| compound | case | method | remark | result |
|---|---|---|---|---|
| amorphous Ta2O5 with 4.7 OH/nm² | reaction Hf(NO3)4 → Hf(NO3)3* + NO3* (with one of the surface's OH pulled off it and onto the Hf), in-plane cell area 1.27 nm², pressure of the gas 10 Pa | transition-state theory on ωB97M-V//r²SCAN+rVV10 | r2SCAN+rVV10 missed its lab check on sticking probabilities; one patch of a glass that a learned potential made; the product can fall back, so it assumes a further step that takes 1 s; the slab has a lower form; with estimated vibrations | log10(r_net / s⁻¹) per site at 150 °C, competing reactions neglected -6.4; log10(r_net / s⁻¹) per site at 250 °C, competing reactions neglected -5.1; log10(r_net / s⁻¹) per site at 350 °C, competing reactions neglected -4.2; log10(r_net / s⁻¹) per site at 450 °C, competing reactions neglected -3.7 |
| hydroxylated monoclinic ZrO2(-111) facet bearing 4.5 bridging OH groups per square nanometer | reaction O-[C4H12NSi]* + HfCl4 → O-HfCl3* + [C4H12NSi]Cl* at a full inhibitor layer of bis(dimethylamino)dimethylsilane (bound by SiMe2(NMe2)2 + H* → SiC4H12N* + C2H7N; 2.3 per nm²), less one molecule per cell,, in-plane cell area 1.33 nm², pressure of the gas 10 Pa | transition-state theory on optB88-vdW//r²SCAN+rVV10 | not checked against measurements; the product can fall back, so it assumes a further step that takes 1 s; with estimated vibrations | log10(r_net / s⁻¹) per site at 150 °C, competing reactions neglected -16.8; log10(r_net / s⁻¹) per site at 250 °C, competing reactions neglected -12.9; log10(r_net / s⁻¹) per site at 350 °C, competing reactions neglected -10.8 |
| SiO2 (amorphous, dried, strained exposed Si, 1.4 free OH/nm²) | reaction [C4H9S]* + Hf(NMe2)4 → NMe2* + [C4H9S]Hf(NMe2)3 (Hf(NMe2)4 = tetrakis(dimethylamido)hafnium) at a full inhibitor layer of butanethiol (bound by BuSH → C4H9S* + H*; 0.7 per nm²), in-plane cell area 1.45 nm², pressure of the gas 10 Pa | transition-state theory on HSE06-D3(BJ)//r²SCAN+rVV10 | not checked against measurements; an unconfirmed saddle; one patch of a glass that a learned potential made; the separated products may be too high; the slab has a lower form; with estimated vibrations | log10(r_net / s⁻¹) per site at 150 °C, competing reactions neglected -7.3; log10(r_net / s⁻¹) per site at 250 °C, competing reactions neglected -4.4; log10(r_net / s⁻¹) per site at 350 °C, competing reactions neglected -4.8 |
| β-Si3N4(0001) with 6.0 OH/nm² and 6.0 NH/nm² | reaction O-H* + Ru(tmm)(CO)3 → O-Ru(CO)3(tmm·H)* (Ru(tmm)(CO)3 = tricarbonyl(trimethylenemethane)ruthenium) at a full inhibitor layer of (dimethylamino)trimethylsilane (bound by SiMe3(NMe2) + H* → SiC3H9* + C2H7N; 2.0 per nm²), less one molecule per cell,, in-plane cell area 1.50 nm², pressure of the gas 10 Pa | transition-state theory on r²SCAN+rVV10 | not checked against measurements; the product can fall back, so it assumes a further step that takes 1 s; the slab has a lower form; with estimated vibrations | log10(r_net / s⁻¹) per site at 150 °C, competing reactions neglected -9.9; log10(r_net / s⁻¹) per site at 250 °C, competing reactions neglected -9.2; log10(r_net / s⁻¹) per site at 350 °C, competing reactions neglected -10.0 |
| amorphous TiO2 with 4.1 OH/nm² | reaction O-H* + Ru(EtCp)2 → O-Ru(EtCp)* + EtCpH (Ru(EtCp)2 = bis(ethylcyclopentadienyl)ruthenium) at a full inhibitor layer of aniline (bound by aniline + OH* → C6H6N* + H2O; 2.7 per nm²), less one molecule per cell,, in-plane cell area 1.46 nm², pressure of the gas 10 Pa | transition-state theory on optB88-vdW//r²SCAN+rVV10 | not checked against measurements; an unconfirmed saddle; one patch of a glass that a learned potential made; the separated products may be too high; with estimated vibrations | log10(r_net / s⁻¹) per site at 150 °C, competing reactions neglected -6.1; log10(r_net / s⁻¹) per site at 250 °C, competing reactions neglected -4.0; log10(r_net / s⁻¹) per site at 350 °C, competing reactions neglected -3.3 |
| clean TiN(100) surface | reaction [C2H3O2]* + Zr(NMe2)4 → NMe2* + [C2H3O2]Zr(NMe2)3* (Zr(NMe2)4 = tetrakis(dimethylamido)zirconium) at a full inhibitor layer of acetic acid (bound by AcOH → C2H3O2* + ½ H2; 5.6 per nm²), less one molecule per cell,, in-plane cell area 1.78 nm², pressure of the gas 10 Pa | transition-state theory on optB88-vdW//r²SCAN+rVV10 | not checked against measurements; from a constrained structure, not a true saddle; its electronic state is in doubt; the product can fall back, so it assumes a further step that takes 1 s; the top may be a constrained point on the way into the layer; with estimated vibrations | log10(r_net / s⁻¹) per site at 150 °C, competing reactions neglected -12.8; log10(r_net / s⁻¹) per site at 250 °C, competing reactions neglected -13.6; log10(r_net / s⁻¹) per site at 350 °C, competing reactions neglected -14.7 |
| amorphous HfO2 with 6.7 OH/nm² | reaction [C5H7O2]* + HfCp(NMe2)3 → NMe2* + [C5H7O2]Hf(C5H5)(NMe2)2* (HfCp(NMe2)3 = (cyclopentadienyl)tris(dimethylamido)hafnium) at a full inhibitor layer of acetylacetone (enol) (bound by Hacac + OH* → C5H7O2* + H2O; 3.3 per nm²), in-plane cell area 1.19 nm², pressure of the gas 10 Pa | transition-state theory on rev-vdW-DF2//r²SCAN+rVV10 | not checked against measurements; a higher saddle may lie on the way; from a constrained structure, not a true saddle; one patch of a glass that a learned potential made; the product can fall back, so it assumes a further step that takes 1 s; with estimated vibrations | log10(r_net / s⁻¹) per site at 150 °C, competing reactions neglected -27.9; log10(r_net / s⁻¹) per site at 250 °C, competing reactions neglected -25.9; log10(r_net / s⁻¹) per site at 350 °C, competing reactions neglected -25.0 |
| amorphous WO3 with 4.1 OH per nm² (a model of tungsten's native oxide) | reaction O-H* + MoO2Cl2 → O-MoO2Cl* + HCl at a full inhibitor layer of ethanol (bound by EtOH + OH* → C2H5O* + H2O; 3.4 per nm²), 1.46 nm² cell, gas at 10 Pa | transition-state theory on rev-vdW-DF2//r²SCAN+rVV10 | not checked against measurements; one patch of a glass that a learned potential made; with estimated vibrations | log10(r_net / s⁻¹) per site at 250 °C, competing reactions neglected -4.4; log10(r_net / s⁻¹) per site at 400 °C, competing reactions neglected -3.4; log10(r_net / s⁻¹) per site at 550 °C, competing reactions neglected -2.8 |
| bare Cu(111) | reaction [C4H4N]* + HfCp(NMe2)3 → NMe2* + [C4H4N]Hf(C5H5)(NMe2)2* (HfCp(NMe2)3 = (cyclopentadienyl)tris(dimethylamido)hafnium) at a full inhibitor layer of pyrrole (bound by pyrrole → C4H4N* + ½ H2; 4.0 per nm²), 1.48 nm² cell, gas at 10 Pa | transition-state theory on r²SCAN+rVV10 | not checked against measurements; a surface atom is drawn up, over an unknown barrier; from a constrained structure, not a true saddle; the product can fall back, so it assumes a further step that takes 1 s; with estimated vibrations | log10(r_net / s⁻¹) per site at 150 °C, competing reactions neglected -17.9; log10(r_net / s⁻¹) per site at 250 °C, competing reactions neglected -17.5; log10(r_net / s⁻¹) per site at 350 °C, competing reactions neglected -17.1 |
| wurtzite CoO(0001) with 5.7 bridging OH per nm² (a model of cobalt's native oxide) | reaction Ru(EtCp)2 → C14H17Ru* + H* (by C-H scission, and then H2O leaves to the gas, taking the surface's OH with it; Ru(EtCp)2 = bis(ethylcyclopentadienyl)ruthenium), 1.40 nm² cell, gas at 10 Pa | transition-state theory on r²SCAN+rVV10 | this method missed its lab check on sticking probabilities; an approximate top, which may be no true saddle; an upper limit; other bonds change too | log10(r_net / s⁻¹) per site at 150 °C, competing reactions neglected -4.5; log10(r_net / s⁻¹) per site at 250 °C, competing reactions neglected -3.1; log10(r_net / s⁻¹) per site at 350 °C, competing reactions neglected -2.1; log10(r_net / s⁻¹) per site at 450 °C, competing reactions neglected -1.4 |
| bare Mo(110) | reaction NMe3 → C3H8N* + H* (by C-H scission; NMe3 = trimethylamine), 1.12 nm² cell, gas at 10 Pa | transition-state theory on r²SCAN+rVV10 | this method missed its lab check on sticking probabilities; assumes that the H is carried off | log10(r_net / s⁻¹) per site at 150 °C, competing reactions neglected 4.5; log10(r_net / s⁻¹) per site at 250 °C, competing reactions neglected 4.5; log10(r_net / s⁻¹) per site at 350 °C, competing reactions neglected 4.4; log10(r_net / s⁻¹) per site at 450 °C, competing reactions neglected 4.4 |
| amorphous Al2O3 with 7.2 OH per nm², carrying the product of Mo(cht)(CO)3 → Mo(cht)(CO)2* + CO | reaction Mo(cht)(CO)2* + H2 → MoH(CO)2(cht·H)*, in-plane cell area 1.11 nm², pressure of the gas 10 Pa | transition-state theory on ωB97M-V//r²SCAN+rVV10 | not checked against measurements; a higher saddle may lie on the way; one patch of a glass that a learned potential made; the product can fall back, so it assumes a further step that takes 1 s; the slab has a lower form; with estimated vibrations | log10(r_net / s⁻¹) per site at 150 °C, competing reactions neglected -16.5; log10(r_net / s⁻¹) per site at 250 °C, competing reactions neglected -15.3; log10(r_net / s⁻¹) per site at 350 °C, competing reactions neglected -14.5; log10(r_net / s⁻¹) per site at 450 °C, competing reactions neglected -14.0 |